First-principles data

RaGaSiH (P3m1); DFT-r2SCAN; ΔEf: -0.43 eV/atom
AlScSr2O5 (No. 36); DFT-r2SCAN; ΔEf: -3.33 eV/atom
AmFr3Sb2O6 (No. 164); DFT-r2SCAN; ΔEf: -1.94 eV/atom
Sn2ZnBa2 (No. 12); DFT-r2SCAN; ΔEf: -0.65 eV/atom
InRuZrSc (No. 99); DFT-r2SCAN; ΔEf: -0.59 eV/atom
NpCuSrSe4 (No. 11); DFT-r2SCAN; ΔEf: -1.44 eV/atom
ScLi2IO6 (No. 146); DFT-r2SCAN; ΔEf: -1.87 eV/atom
Y6Fe9Al5 (I4/mcm); DFT-r2SCAN; ΔEf: -0.23 eV/atom
Pa4CrO10 (No. 2); DFT-r2SCAN; ΔEf: -3.57 eV/atom
Nb4InC2As (P-6m2); DFT-r2SCAN; ΔEf: -0.63 eV/atom
Ir2Rh2Co (No. 71); DFT-r2SCAN; ΔEf: 0.01 eV/atom
C20H10ClN5OS (No. 2); r²SCAN+rVV10; ΔEf: 0.02 eV/atom
Zn4PdTi3 (No. 123); DFT-r2SCAN; ΔEf: -0.30 eV/atom
Rh7La4Sb6 (No. 229); DFT-r2SCAN; ΔEf: -0.92 eV/atom
RuVGe (No. 164); DFT-r2SCAN; ΔEf: -0.35 eV/atom
TiKBr4 (No. 2); r²SCAN+U+rVV10; ΔEf: -1.61 eV/atom
ReTe2Cl12 (P-1); r²SCAN+rVV10; ΔEf: -0.85 eV/atom
Fe5Na3O9 (No. 15); r²SCAN+U; ΔEf: -1.76 eV/atom
Al3GaZn (No. 11); DFT-r2SCAN; ΔEf: 0.09 eV/atom
AuFe2Sc8 (No. 12); DFT-r2SCAN; ΔEf: -0.08 eV/atom
Li7Ni5O12 (C2); r²SCAN+U; ΔEf: -1.55 eV/atom
TiNb3Al2C2 (P3m1); DFT-r2SCAN; ΔEf: -0.66 eV/atom
Al2ZnB28 (No. 1); DFT-r2SCAN; ΔEf: -0.04 eV/atom
NaCeOsH6 (F-43m); DFT-r2SCAN; ΔEf: -0.56 eV/atom
Rb3Tl3ZnCl8 (R-3m); r²SCAN+rVV10; ΔEf: -1.64 eV/atom
CuCeGe2 (No. 63); DFT-r2SCAN; ΔEf: -0.62 eV/atom
Au2PdMg8 (No. 12); DFT-r2SCAN; ΔEf: -0.43 eV/atom
C10H10O2S2 (No. 4); r²SCAN+rVV10; ΔEf: -0.17 eV/atom
SnGaSe (No. 166); r²SCAN+rVV10; ΔEf: -0.26 eV/atom
AgPdC2O6 (No. 2); DFT-r2SCAN; ΔEf: -0.97 eV/atom
Ru2Y5O12 (No. 12); DFT-r2SCAN; ΔEf: -2.98 eV/atom
Sr2Al2Si (C2/m); DFT-r2SCAN; ΔEf: -0.36 eV/atom